Computed values

crystal  space group  functional  result
cobalt nickel zinc carbide Co₂NiZnC  P4/mmm  DFT-r2SCAN  interband ε2 (3 eV) 8.5; interband ε2 (5 eV) 9.3
ordered In₀.₅Ga₁.₅Sn  Cmmm  DFT-r2SCAN  interband ε2 (0.5 eV) 191; interband ε2 (0.75 eV) 80; interband ε2 (1 eV) 48; interband ε2 (1.25 eV) 40; interband ε2 (1.5 eV) 30; interband ε2 (2 eV) 20
La₄Zn intermetallic  I4/mmm  DFT-r2SCAN  interband ε2 (3 eV) 8.9; interband ε2 (5 eV) 3.6
MgCu₅Au₆ intermetallic  Immm  DFT-r2SCAN  interband ε2 (3 eV) 8.8; interband ε2 (5 eV) 4.6
samarium nickel silicide Sm₂Ni₃Si₅  Ibam  DFT-r2SCAN  interband ε2 (3 eV) 15; interband ε2 (5 eV) 11
Sc2Cu2Ga  Immm  DFT-r2SCAN  interband ε2 (0.5 eV) 41; interband ε2 (0.75 eV) 47; interband ε2 (1 eV) 42; interband ε2 (1.25 eV) 38; interband ε2 (1.5 eV) 25; interband ε2 (2 eV) 12
La2ON  R-3m  DFT-r2SCAN  interband ε2 (3 eV) 1.8; interband ε2 (5 eV) 2.6
CaMo6Te6  P-6  r2SCAN+rVV10  interband ε2 (0.5 eV) 0.13; interband ε2 (0.75 eV) 0.22; interband ε2 (1 eV) 2.8; interband ε2 (1.25 eV) 7.3; interband ε2 (1.5 eV) 8.7; interband ε2 (2 eV) 13
Ag₃Sn₄ intermetallic  C2/m  DFT-r2SCAN  interband ε2 (0.5 eV) 112; interband ε2 (0.75 eV) 89; interband ε2 (1 eV) 58; interband ε2 (1.25 eV) 45; interband ε2 (1.5 eV) 34; interband ε2 (2 eV) 19
Pt₄Cu₅Ag intermetallic  Pmmm  DFT-r2SCAN  interband ε2 (0.5 eV) 61; interband ε2 (0.75 eV) 34; interband ε2 (1 eV) 27; interband ε2 (1.25 eV) 25; interband ε2 (1.5 eV) 23; interband ε2 (2 eV) 18
YRh₂Zn₂ intermetallic  P4/mbm  DFT-r2SCAN  interband ε2 (0.5 eV) 25; interband ε2 (0.75 eV) 17; interband ε2 (1 eV) 27; interband ε2 (1.25 eV) 36; interband ε2 (1.5 eV) 25; interband ε2 (2 eV) 18
YSc₂Zn₃ intermetallic  P4/mmm  DFT-r2SCAN  interband ε2 (3 eV) 13; interband ε2 (5 eV) 5.9
ScAuGa  P-62m  DFT-r2SCAN  interband ε2 (3 eV) 19; interband ε2 (5 eV) 6.8
Sc₈CAs₃S₃  R3̄m  DFT-r2SCAN  interband ε2 (3 eV) 8.9; interband ε2 (5 eV) 6.5
holmium rhodium germanide Ho₂Rh₃Ge₅  Ibam  DFT-r2SCAN  interband ε2 (0.5 eV) 64; interband ε2 (0.75 eV) 35; interband ε2 (1 eV) 25; interband ε2 (1.25 eV) 23; interband ε2 (1.5 eV) 18; interband ε2 (2 eV) 15
CaYCu₄ intermetallic  Immm  DFT-r2SCAN  interband ε2 (0.5 eV) 82; interband ε2 (0.75 eV) 42; interband ε2 (1 eV) 28; interband ε2 (1.25 eV) 21; interband ε2 (1.5 eV) 18; interband ε2 (2 eV) 9.4
La₂PdAu₃Sn₄ intermetallic  P4̄m2  DFT-r2SCAN  interband ε2 (3 eV) 12; interband ε2 (5 eV) 7.2
zirconium ruthenium gallium silicide Zr₂Ru₅GaSi₂  P4/mbm  DFT-r2SCAN  interband ε2 (0.5 eV) 25; interband ε2 (0.75 eV) 10; interband ε2 (1 eV) 8.7; interband ε2 (1.25 eV) 16; interband ε2 (1.5 eV) 24; interband ε2 (2 eV) 23
La₂NiCu₃ intermetallic  Pmm2  DFT-r2SCAN  interband ε2 (3 eV) 11; interband ε2 (5 eV) 4.3
RhTi3Se6  R-3  DFT-r2SCAN  interband ε2 (3 eV) 10; interband ε2 (5 eV) 7.6
NH₄Te₂·NH₃  P1  r2SCAN+rVV10  interband ε2 (0.5 eV) 0.38; interband ε2 (0.75 eV) 0.42; interband ε2 (1 eV) 0.31; interband ε2 (1.25 eV) 0.18; interband ε2 (1.5 eV) 0.65; interband ε2 (2 eV) 1.5
BaLaIn₂ intermetallic  P4/mmm  DFT-r2SCAN  interband ε2 (0.5 eV) 24; interband ε2 (0.75 eV) 20; interband ε2 (1 eV) 25; interband ε2 (1.25 eV) 28; interband ε2 (1.5 eV) 30; interband ε2 (2 eV) 19
MgZn₁₄Ga intermetallic  Amm2  DFT-r2SCAN  interband ε2 (3 eV) 9.9; interband ε2 (5 eV) 1.5
ZrTi₅Fe₆ intermetallic  Cmmm  DFT-r2SCAN  interband ε2 (0.5 eV) 24; interband ε2 (0.75 eV) 22; interband ε2 (1 eV) 20; interband ε2 (1.25 eV) 18; interband ε2 (1.5 eV) 22; interband ε2 (2 eV) 35
ordered BaIn₀.₅Ga₁.₅  Fmmm  DFT-r2SCAN  interband ε2 (0.5 eV) 24; interband ε2 (0.75 eV) 20; interband ε2 (1 eV) 20; interband ε2 (1.25 eV) 27; interband ε2 (1.5 eV) 17; interband ε2 (2 eV) 5.5
La₄RuSn₂ intermetallic  C2/m  DFT-r2SCAN  interband ε2 (3 eV) 15; interband ε2 (5 eV) 8.3
NiRu₅Al₆ intermetallic  Immm  DFT-r2SCAN  interband ε2 (3 eV) 10; interband ε2 (5 eV) 5.1
BaMg₄Zn₄ intermetallic  P4₂/nmc  DFT-r2SCAN  interband ε2 (0.5 eV) 97; interband ε2 (0.75 eV) 57; interband ε2 (1 eV) 42; interband ε2 (1.25 eV) 32; interband ε2 (1.5 eV) 25; interband ε2 (2 eV) 19
niobium iridium antimonide Nb₆IrSb  Pm3̄  DFT-r2SCAN  interband ε2 (3 eV) 18; interband ε2 (5 eV) 11
nickel gallium silicide Ni₂Ga₂Si  P3̄m1  DFT-r2SCAN  interband ε2 (0.5 eV) 14; interband ε2 (0.75 eV) 13; interband ε2 (1 eV) 21; interband ε2 (1.25 eV) 17; interband ε2 (1.5 eV) 17; interband ε2 (2 eV) 18
yttrium manganese cobalt silicide YMnCoSi₂  I4̄m2  DFT-r2SCAN  interband ε2 (0.5 eV) 34; interband ε2 (0.75 eV) 28; interband ε2 (1 eV) 36; interband ε2 (1.25 eV) 29; interband ε2 (1.5 eV) 20; interband ε2 (2 eV) 15
titanium molybdenum carbide TiMoC₂  R3̄m  DFT-r2SCAN  interband ε2 (3 eV) 22; interband ε2 (5 eV) 12